DFT results

crystal & theory & remark & electron barrier height [eV] & hole barrier height [eV] \\
\hline
orthorhombic ScSi(010) on tetragonal InGaAs2(100) [zincblende (110)] & r²SCAN+rVV10 with HSE06 band edges & this method failed a lab check: a barrier's change between two metals on one substrate & -0.04 & 0.60 \\